Computed values

HSE06@PBE run on (101̄0)-oriented InCsI₂ surface in P3̄m1, t_film = 17.9 Å finished: calculated band gap = 3.1 eV
HSE06@PBE run on (112̄0)-oriented CdMgTe₂ surface in P3m1, t_film = 6.9 Å finished: calculated band gap = 2.9 eV